crystal & symmetry & case & method & remark & result \\
\hline
La3NPBi & P21/m & (010) surface, 4.3 Å film & r2SCAN & - & average nearest-neighbour interatomic distance 2.571 Å; vertical distance between the film's topmost and bottommost nuclei 3.606 Å; shortest interatomic distance 2.155 Å \\
ordered Hg$_{0.25}$Zn$_{0.75}$Te & Cm & (0 1 0)-oriented surface, 6.5-Å-thick slab & HSE06 & - & average nearest-neighbour interatomic distance 2.635 Å; vertical distance between the film's topmost and bottommost nuclei 4.952 Å; shortest interatomic distance 2.595 Å \\
Sr$_2$LaTe$_3$ & - & thin (11-20)-oriented layer, parent-cubic {110} orientation, thickness of about 9 Å, with replacement of the outermost strontium by lead & PBEsol & - & average nearest-neighbour interatomic distance 3.101 Å; distance between the outermost atomic planes 7.217 Å; substituent–host NN distance in the slab 3.047 Å \\
AuAsTe & C2/m & (1 0 0)-oriented surface, 11.9-Å-thick slab & PBEsol & - & average nearest-neighbour interatomic distance 2.577 Å; vertical distance between the film's topmost and bottommost nuclei 9.322 Å; shortest interatomic distance 2.529 Å \\
Y2GeSb & - & (001) film, about 8 Å thick (on the ordered crystal's own axes), with La for the outermost Y & PBEsol & - & average nearest-neighbour interatomic distance 2.885 Å; distance between the outermost atomic planes 6.934 Å; substituent–host NN distance in the slab 3.084 Å \\
La$_5$In$_3$ & I4/mcm & (1 0 1)-oriented surface, 8.3-Å-thick slab & r2SCAN & - & average nearest-neighbour interatomic distance 3.256 Å; vertical distance between the film's topmost and bottommost nuclei 6.575 Å; shortest interatomic distance 3.027 Å \\
Sc4RuAg3 & P4/mmm & (110) surface, 6.9 Å film & r2SCAN & - & average nearest-neighbour interatomic distance 2.797 Å; vertical distance between the film's topmost and bottommost nuclei 4.748 Å; shortest interatomic distance 2.601 Å \\
CdAt$_2$ & P-3m1 & nanosheet, 1-layer-thick film & HSE06+D3 & - & average nearest-neighbour interatomic distance 3.090 Å; distance between the outermost atomic planes 3.569 Å; cell parameter a 4.368 Å \\
Ta$_2$WGe$_6$ & C222 & (0 0 1)-oriented surface, 20.1-Å-thick slab & r2SCAN & - & average nearest-neighbour interatomic distance 2.588 Å; vertical distance between the film's topmost and bottommost nuclei 18.31 Å; shortest interatomic distance 2.517 Å \\
In$_2$S$_3$ & Fddd & (0 1 0)-oriented surface, 8.0-Å-thick slab & r2SCAN & - & average nearest-neighbour interatomic distance 2.524 Å; vertical distance between the film's topmost and bottommost nuclei 6.547 Å; shortest interatomic distance 2.473 Å \\
CaYZn$_4$ & Immm & (1 0 0)-oriented surface, 4.4-Å-thick slab & r2SCAN & - & average nearest-neighbour interatomic distance 2.697 Å; vertical distance between the film's topmost and bottommost nuclei 2.975 Å; shortest interatomic distance 2.523 Å \\
RuZn$_4$ & I4/m & (1 1 0)-oriented surface, 13.2-Å-thick slab & r2SCAN & - & average nearest-neighbour interatomic distance 2.569 Å; vertical distance between the film's topmost and bottommost nuclei 12.16 Å; shortest interatomic distance 2.484 Å \\
Fe5Ni6Ge & Immm & (001) surface, 15.7 Å film & PBEsol & - & average nearest-neighbour interatomic distance 2.441 Å; vertical distance between the film's topmost and bottommost nuclei 14.12 Å; shortest interatomic distance 2.424 Å \\
Cs$_2$In$_2$As$_2$O & C2/m & (1 1 0)-oriented surface, 12.1-Å-thick slab & HSE06 & - & average nearest-neighbour interatomic distance 2.556 Å; vertical distance between the film's topmost and bottommost nuclei 11.66 Å; shortest interatomic distance 2.027 Å \\
HfAuAl & P6$_3$/mmc & (11-20)-oriented surface, 8.9-Å-thick slab & r2SCAN & - & average nearest-neighbour interatomic distance 2.691 Å; vertical distance between the film's topmost and bottommost nuclei 7.043 Å; shortest interatomic distance 2.504 Å \\
ScNi$_2$Sb & Fm-3m & (1 1 0)-oriented surface, 4.4-Å-thick slab & PBEsol & - & average nearest-neighbour interatomic distance 2.527 Å; vertical distance between the film's topmost and bottommost nuclei 2.515 Å; shortest interatomic distance 2.499 Å \\
Nb4Sn3 & I4/mmm & (101) surface, 3.5 Å film & r2SCAN & - & average nearest-neighbour interatomic distance 2.705 Å; vertical distance between the film's topmost and bottommost nuclei 2.260 Å; shortest interatomic distance 2.603 Å \\
CoNi$_3$Cu$_2$ & P-3m1 & (0001)-oriented surface, 12.2-Å-thick slab & PBEsol & - & average nearest-neighbour interatomic distance 2.446 Å; vertical distance between the film's topmost and bottommost nuclei 10.18 Å; shortest interatomic distance 2.406 Å \\
Pt$_3$Ni & R-3m & (11-20)-oriented surface, 6.8-Å-thick slab & r2SCAN & - & average nearest-neighbour interatomic distance 2.560 Å; vertical distance between the film's topmost and bottommost nuclei 5.254 Å; shortest interatomic distance 2.490 Å \\
Cu$_2$NiAsS$_4$ & I-42m & (1 0 0)-oriented surface, 10.4-Å-thick slab & r2SCAN & - & average nearest-neighbour interatomic distance 2.211 Å; vertical distance between the film's topmost and bottommost nuclei 10.48 Å; shortest interatomic distance 2.156 Å \\
ordered Ga$_{0.5}$Al$_{0.5}$P & R-3m & (0001)-oriented surface, 12.9-Å-thick slab & r2SCAN & - & average nearest-neighbour interatomic distance 2.330 Å; vertical distance between the film's topmost and bottommost nuclei 10.36 Å; shortest interatomic distance 2.286 Å \\
WB$_2$ & R-3m & (11-20)-oriented surface, 11.7-Å-thick slab & r2SCAN & - & average nearest-neighbour interatomic distance 1.906 Å; vertical distance between the film's topmost and bottommost nuclei 9.992 Å; shortest interatomic distance 1.639 Å \\
Zr$_2$PdAl & P4/mmm & (1 1 0)-oriented surface, 6.4-Å-thick slab & r2SCAN & - & average nearest-neighbour interatomic distance 2.844 Å; vertical distance between the film's topmost and bottommost nuclei 4.282 Å; shortest interatomic distance 2.812 Å \\
Ti$_2$GeO$_6$ & C2/c & (0 1 0)-oriented surface, 12.3-Å-thick slab & PBEsol & - & average nearest-neighbour interatomic distance 1.731 Å; vertical distance between the film's topmost and bottommost nuclei 11.03 Å; shortest interatomic distance 1.631 Å \\
ordered VSnS$_{1.5}$Se$_{2.5}$ & Cm & nanosheet, 2-layer & rVV10 & - & average nearest-neighbour interatomic distance 2.536 Å; distance between the outermost atomic planes 9.482 Å; avg. interlayer spacing 5.991 Å \\
TaCrGaC & P-3m1 & (11-20) surface, 7.5 Å film & r2SCAN & doubtful & average nearest-neighbour interatomic distance 2.167 Å; vertical distance between the film's topmost and bottommost nuclei 6.260 Å; shortest interatomic distance 1.942 Å \\
GeO & Pca21 & sheet, 2 layers & r²SCAN+rVV10 & - & average nearest-neighbour interatomic distance 1.920 Å; distance between the outermost atomic planes 7.611 Å; avg. interlayer spacing 5.298 Å \\
ZrRh$_8$Sb$_2$ & Immm & (0 0 1)-oriented surface, 6.1-Å-thick slab & r2SCAN & - & average nearest-neighbour interatomic distance 2.655 Å; vertical distance between the film's topmost and bottommost nuclei 4.347 Å; shortest interatomic distance 2.625 Å \\
Zr$_2$TaC$_2$N & P3m1 & (11-20)-oriented surface, 8.1-Å-thick slab & r2SCAN & - & average nearest-neighbour interatomic distance 2.160 Å; vertical distance between the film's topmost and bottommost nuclei 6.504 Å; shortest interatomic distance 2.026 Å \\
LaCoIrGe2 & I-4m2 & (100) surface, 4.1 Å film & r2SCAN & - & average nearest-neighbour interatomic distance 2.408 Å; vertical distance between the film's topmost and bottommost nuclei 3.310 Å; shortest interatomic distance 2.364 Å \\
Te2As2S & R-3m & sheet, 3 layers & HSE06+D3 & - & average nearest-neighbour interatomic distance 2.733 Å; distance between the outermost atomic planes 25.73 Å; avg. interlayer spacing 9.698 Å \\
Zr$_3$W$_3$N$_4$ & C2 & (1 0 0)-oriented surface, 7.8-Å-thick slab & r2SCAN & - & average nearest-neighbour interatomic distance 2.081 Å; vertical distance between the film's topmost and bottommost nuclei 6.565 Å; shortest interatomic distance 2.007 Å \\